G-phase Co₁₆Hf₆Si₇(110) surface, top layer half a layer of Co, then 2 Hf by DFT-r2SCAN -> work function Φ 4.28 eV
ordered CaSe₀.₅S₀.₅(213̄4) surface (R3̄m, rhombohedral), top layer Ca₂SeS, then Ca₂SeS by DFT-r2SCAN -> directionally averaged tensile surface stress 0.5 N/m
W (tungsten), isolated Te impurity by DFT-r2SCAN (remark: it replaces W) -> solution energy relative to the elemental solute 3.07 eV, solution energy referenced to the solute chemical potential at saturation 3.25 eV, volume change ΔV 3.4 Å³ per solute atom, maximum binding energy between the solute and a neighbouring vacancy 1.12 eV
InₓAl₁₋ₓSb (x = 0.756) (F4̄3m, cubic), configurationally random alloy by DFT-HSE06 -> calculated energy gap including spin-orbit interaction 0.60 eV, calculated E_g bowing factor 0.17 eV, SOC-corrected bandgap bowing parameter 0.10 eV
AgBaFTe (P4/nmm), Dy substitutional on Ag by DD-RSH-CAM (remark: 4f levels left out) -> (2+/+) level relative to the valence band maximum 2.03 eV, (2+/+) level's depth below the conduction band minimum 1.07 eV, (+/0) level relative to the valence band maximum 2.29 eV, (+/0) level's depth below the conduction band minimum 0.82 eV, (0/-) level relative to the valence band maximum 2.60 eV, (0/-) level's depth below the conduction band minimum 0.51 eV
AlIn₂Sb₃ (I4̄m2, tetragonal), substitutional magnesium on the aluminum site (MgAl), in the growth regime where the defect forms most readily by r2SCAN+rVV10 with HSE06 band edges -> defect formation energy ΔH_D,q (q = 0, E_F = E_V) 0.59 eV, defect formation energy ΔH_D,q (q = -1, E_F = E_V) 0.62 eV
monoclinic zirconia (P2₁/c, monoclinic), substitutional aluminum on the zirconium site complexed with substitutional carbon on the oxygen site (AlZr–CO) by DFT-r2SCAN -> metastable (4+/3+) level relative to the valence band maximum 0.50 eV, metastable (+/0) level relative to the valence band maximum 3.07 eV, metastable (0/-) level relative to the valence band maximum 2.95 eV, metastable (-/2-) level relative to the valence band maximum 2.60 eV, metastable (2-/3-) level relative to the valence band maximum 2.68 eV
pyroxene-type GaBiO₃ by DFT-r2SCAN -> V/N 13.9 A^3/atom
wurtzite aluminum arsenide (P6₃mc, hexagonal), antisite aluminum on the arsenic sublattice (AlAs), in the growth regime where the defect forms most readily by r2SCAN with HSE06 band edges -> defect formation energy ΔH_D,q (q = +3, E_F = E_V) 2.53 eV, defect formation energy ΔH_D,q (q = +2, E_F = E_V) 2.37 eV, defect formation energy ΔH_D,q (q = +1, E_F = E_V) 2.37 eV, defect formation energy ΔH_D,q (q = 0, E_F = E_V) 2.94 eV, defect formation energy ΔH_D,q (q = -1, E_F = E_V) 4.00 eV, defect formation energy ΔH_D,q (q = -2, E_F = E_V) 5.62 eV
thortveitite (scandium disilicate) (C2/m, monoclinic), (010) face, top layer Sc, then 2 O by DFT-r2SCAN -> energy of occupied surface states above the valence band maximum 0.42 eV, directionally averaged tensile surface stress 0.4 N/m
rutile titanium dioxide (P4₂/mnm, tetragonal), substitutional copper on the titanium site (CuTi) by DFT-HSE06 (remark: further charges may be stable) -> zero-phonon line (ZPL) for electron capture at q = -1 2.44 eV, Franck–Condon shift for electron capture at charge -1 0.80 eV, average vibrational quantum for electron capture by a centre of charge -1 81 meV, Huang–Rhys factor (lower bound) for electron capture in the -1 charge state 9.9, classical barrier height E_b for radiationless electron capture at defect charge -1 0.83 eV, luminescence peak if a centre of charge -1 captures an electron radiatively 1.64 eV
VZn₂BiO₆ (P1̄, triclinic), oxygen vacancy defect (Va_O), Wyck. 2i, x/a = 0.44, y/b = 0.62, z/c = 0.19 by r2SCAN with HSE06 band edges -> number of unpaired electrons in the +2 charge state 0.00, number of unpaired electrons in the +1 charge state 1, number of unpaired electrons in the 0 charge state 0.00
SnHf₃O₈ (P2, monoclinic), substitutional iron on the hafnium site (FeHf), 1c site (0.5, 0.5, 0) by r2SCAN with HSE06 band edges (remark: further charges may be stable) -> luminescence band width at 300 K for capture of an electron by the defect with charge 0 0.73 eV
tetra-auricupride (AuCu), (101) face, top layer AuCu, then AuCu by DFT-r2SCAN -> work function Φ 4.97 eV
L12 TiPt3 (Pm-3m), dilute As solute by DFT-r2SCAN (remark: it replaces Ti) -> solution energy referenced to the solute chemical potential at saturation 1.51 eV, volume change ΔV 2.7 Å³ per solute atom, maximum binding energy between the solute and a neighbouring vacancy 0.01 eV
NiCa₄O₆(101̄1) surface (R3̄c, rhombohedral), top layer half a layer of Ni, then O, from the bulk band edges by DFT-HSE06 -> EA 3.47 eV